clean Mo(110) surface, reaction BuPO3H2 → PC4H11O2* + O* (BuPO3H2 = butylphosphonic acid), lateral cell area: 1.12 nm²
functional: optB88-vdW//r2SCAN+rVV10
remark: not checked against measurements
E(adsorbed products) − E(separated reactants), with the surface annealed: -3.33 eV

step in which adsorbed CH2C(O)CHCC(C)CC and adsorbed O react to give adsorbed CHC(O)CHCC(C)CC and adsorbed OH on Ru(10-11)
functional: r2SCAN+rVV10//rev-vdW-DF2
remark: not checked against measurements
reaction energy relative to isolated adsorbed species, without coadsorbate interactions: 0.42 eV